Computed values

bare W(110) surface, methoxo(methyl)bis(methylcyclopentadienyl)hafnium adsorbed, 1.13 nm² periodic slab, gas held at 10 Pa / transition-state theory on rev-vdW-DF2//r2SCAN+rVV10 (remark: this method missed its lab check on desorption; crowded by its periodic images; the adsorbed molecule has a nearly broken bond) / log10(equilibrium coverage) of the molecularly adsorbed species at 250 °C, as a fraction of sites and with reactions neglected: 0.0
bare Ru(0001) surface, TaCl5 adsorbed, 1.01 nm² periodic slab, gas held at 10 Pa / transition-state theory on r2SCAN+rVV10 / log10(equilibrium coverage) of the molecularly adsorbed species at 250 °C, as a fraction of sites and with reactions neglected: 0.0
a-SiO2 (4.1 OH/nm²), MoO2Cl2 adsorbed on a full inhibitor layer of (dimethylamino)trimethylsilane (bound by SiMe3(NMe2) + H* → SiC3H9* + C2H7N; 2.8 per nm²), less one molecule per cell,, 1.45 nm² periodic slab, gas held at 10 Pa / transition-state theory on rev-vdW-DF2//r2SCAN+rVV10 (remark: not checked against measurements; one patch of a glass that a learned potential made; the slab has a lower form; with estimated vibrations) / log10(equilibrium coverage) of the molecularly adsorbed species at 400 °C, as a fraction of sites and with reactions neglected: -10.5
amorphous Al2O3 with 7.2 OH per nm², H2 adsorbed on a full inhibitor layer of ethanethiol (bound by EtSH + OH* → C2H5S* + H2O; 4.5 per nm²), 1.11 nm² cell, gas at 10 Pa / transition-state theory on r2SCAN+rVV10 (remark: this method missed its lab check on layers' densities and losses; one patch of a glass that a learned potential made; the slab has a lower form) / log10(equilibrium coverage) of the molecularly adsorbed species at 250 °C, as a fraction of sites and with reactions neglected: -8.0
amorphous Si3N4 with 4.3 NH2 and 4.3 NH per nm², tricarbonyl(1,3-cyclohexadiene)ruthenium adsorbed on a full inhibitor layer of butanal (bound by butanal → C4H8O*; 0.9 per nm²), 1.16 nm² cell, gas at 10 Pa / transition-state theory on rev-vdW-DF2//r2SCAN+rVV10 (remark: not checked against measurements; one patch of a glass that a learned potential made; the slab has a lower form; with estimated vibrations) / log10(equilibrium coverage) of the molecularly adsorbed species at 250 °C, as a fraction of sites and with reactions neglected: -8.3
bare Cu(111) surface, tetrakis(dimethylamido)zirconium adsorbed on a full inhibitor layer of acetic acid (bound by AcOH → C2H3O2* + ½ H2; 6.7 per nm²), 1.48 nm² periodic slab, gas held at 10 Pa / transition-state theory on rev-vdW-DF2//r2SCAN+rVV10 (remark: not checked against measurements; with estimated vibrations) / log10(equilibrium coverage) of the molecularly adsorbed species at 250 °C, as a fraction of sites and with reactions neglected: -11.3
bare TiN(100) surface, bis(ethylcyclopentadienyl)ruthenium adsorbed on a full inhibitor layer of hexafluoroacetylacetone (enol) (bound by Hhfac → C5HO2F6* + ½ H2; 2.8 per nm²), 1.78 nm² periodic slab, gas held at 10 Pa / transition-state theory on optB88-vdW//r2SCAN+rVV10 (remark: not checked against measurements; its electronic state is in doubt; with estimated vibrations) / log10(equilibrium coverage) of the molecularly adsorbed species at 250 °C, as a fraction of sites and with reactions neglected: -7.0